1. Ta2GaC MAX phase (P63/mmc), +1.2% biaxial strain in the (0001) plane: SevenNet-l3i5 (machine-learned potential) lowest optical phonon at the zone centre (negative if imaginary) 50.65 cm⁻¹
2. orthorhombic Zr₄CN (No. 65), +2% biaxial strain in the (010) plane: r2SCAN lattice constant a 7.855 Å, lattice constant b 7.632 Å, lattice constant c 3.423 Å, density 6.325 g/cm³, mean distance to the nearest neighbour 2.293 Å, shortest distance from Zr to its first shell of neighbours 2.258 Å
3. rhombohedral NaIF₆ (No. 148): r2SCAN+D3(BJ)-ATM (remark: without LO-TO splitting) top optical phonon 573 cm-1
4. RbKAuAs (P21/m), -0.75% biaxial strain in the (010) plane: optB88-vdW volume 31 Å³/atom
5. cubic Ba₂TiSnO₆ (No. 225): mTASK theoretical smallest direct gap 4.097 eV
6. monoclinic NiC₂N₂SeS (No. 8): BEEF-vdW volume 18 Å³/atom
7. SrSnO3 (Cmcm), -1.6% uniaxial strain along [100]: r2SCAN longest distance from Sr to its first shell of neighbours 2.640 Å, mean transverse strain 0.271 %
8. rhombohedral ordered In₀.₄Al₀.₆N (No. 160), at 10 GPa: DSH+SOC theoretical band gap 2.7 eV